Computed values

[WC] PbSn5La8 [I-4]: density of states within about 0.4 eV of the Fermi level = 0.702 states/eV per atom, energy of mixing from La4Pb3 and La4Sn3 in the I-43d structure = -0.022 meV/atom
[DFT-PBE] Nb2SrBaO6 [Fm-3m], neutral vacant niobium site (Va_{Nb}), cell size N_atoms = 30: density of states within about 0.4 eV of the Fermi level = 0.075 states/eV per atom
[DFT-PBEsol] Ti4Si3Ge [Fmmm], As substituting for Si (next to 2 Ge, 2 Si and 8 Ti), 8.33% As: density of states within about 0.4 eV of the Fermi level = 0.630 states/eV per atom
[DFT (LDA)] Si4CGe3 [Cm], neutral Cu interstitial, 32-atom cell (remark: doubtful: it relaxed to a cell whose proportions differ from the given one's by over 8%): density of states within about 0.4 eV of the Fermi level = 0.130 states/eV per atom
[DFT-PBEsol] H-phase AlTi2C, gallium replacing aluminum (Ga_{Al}), 1/8 substitution: density of states within about 0.4 eV of the Fermi level = 0.406 states/eV per atom
[DFT-PBE] HfTiCN [P4/mmm], niobium replacing titanium (Nb_{Ti}), 1/8 substitution: density of states within about 0.4 eV of the Fermi level = 0.300 states/eV per atom
[DFT-PBE] TiHfBN [R3m]: density of states within about 0.4 eV of the Fermi level = 0.254 states/eV per atom
[DFT-PBE] LuScSbBi [R3m], neutral vacant lutetium site (Va_{Lu}), cell size N_atoms = 28: density of states within about 0.4 eV of the Fermi level = 0.315 states/eV per atom